With r²SCAN, we obtain for orthorhombic ScGa5 (space group Cmmm, no. 65) a calculated density of 6.29 g/cm³.

With r²SCAN, we obtain for La2AuGa3Al4 (space group P-4m2) a Vzz(La) of -3.09 ×10²¹ V/m², a quadrupole asymmetry parameter for lanthanum of 0.69, an abs(CQ) for La of 15.4 MHz and a La NQR frequency ν_NQR (highest line) of 3.14 MHz.

Calculations on monoclinic C7H11NO3S (space group Cc, no. 9) with r2SCAN+rVV10 yield a valence-band separation Ev1 − Ev2 of 0.03 eV.

Calculations on ScHfZn4 (space group Pmmm) with r²SCAN yield a reflectivity for light of wavelength 450 nm of 42 %, a reflectivity for light of wavelength 550 nm of 47 %, a reflectivity for light of wavelength 633 nm of 55 % and a reflectivity for light of wavelength 650 nm of 55 %.

Calculations on rhombohedral RaUAs2 (space group R-3m, no. 166) with HSE yield a calculated band-gap energy of 0.2 eV.

Calculations on hexagonal CaNbGe3 (space group P63/mmc, no. 194) with r²SCAN yield an imaginary dielectric function ε2 (interband only) at 0.5 eV of 24, an imaginary dielectric function ε2 (interband only) at 0.75 eV of 32, an imaginary dielectric function ε2 (interband only) at 1 eV of 25, an imaginary dielectric function ε2 (interband only) at 1.25 eV of 19, an imaginary dielectric function ε2 (interband only) at 1.5 eV of 25 and an imaginary dielectric function ε2 (interband only) at 2 eV of 20.

Calculations on trigonal HgVSbI6 (space group P312, no. 149) with r2SCAN+U+rVV10 yield a first-neighbor distance r(V–I) of 2.87 Å, a first-neighbor distance r(Sb–I) of 3.01 Å and a first-neighbor distance r(Hg–I) of 3.22 Å.

Calculations on triclinic MgSc2MoO6 (space group P1, no. 1) with r2SCAN+U shifted to the HSE06 gap yield a long-wavelength refractive index of 2.14, an electronic contribution to the dielectric constant of 4.56, a n(589 nm) of 2.26, a double refraction at long wavelengths of 0.121, a 589 nm birefringence of 0.211 and an energy at which direct absorption first reaches 1 per micrometre of 2.08 eV.

With r²SCAN, we obtain for La3ScMg2 (space group Cmmm) a magnetic moment per atom of 0.0 Bohr magnetons per atom.

Calculations on tetragonal Sr2IrZn3Ga4 (space group P-4m2, no. 115) with r²SCAN yield a C_abs/V of a small sphere in water (400–700 nm) of 21 μm²/μm³ and a C_abs/V of a small sphere in water (700–1350 nm) of 4.4 μm²/μm³.

Calculations on orthorhombic AgHgSBr (space group Pmma, no. 51) with HSE yield a calculated band-gap energy of 2.4 eV.

With r²SCAN, we obtain for orthorhombic Sr4RhCu3 (space group Pmm2, no. 25) a ρλ along the worst axis of 38.6 ×10⁻¹⁶ Ω m².

With r²SCAN, we obtain for Mn2Rh9Pd (space group P4/mmm) an enthalpy of formation of -0.1 eV per atom.

With r²SCAN, we obtain for monoclinic Y2Mg3Ga2 (space group C2/m, no. 12) an unscreened Drude plasma energy of 3.70 eV, a minimum unscreened plasma energy over polarizations of 2.99 eV, a ħω of the lowest plasmon of 12.78 eV, a plasmonic quality factor −ε1/ε2 at 633 nm of 0.25, a solar absorptance αs (opaque) of 40 % and a fraction of daylight transmitted by a 10-nm-thick film of 30 %.

Calculations on Nb2W8Mo (space group C2/m) with r²SCAN yield a V/N of 16 A^3/atom.

Calculations on orthorhombic WMo (space group Cmmm, no. 65) with r²SCAN yield a 5d-projected electron count per W site in the occupied bands of 4.9, a tungsten 5d band centre (filled states only, Fermi level at zero) of -3.15 eV, a 4d-projected electron count per Mo site in the occupied bands of 5.2 and a molybdenum 4d band centre (filled states only, Fermi level at zero) of -3.08 eV.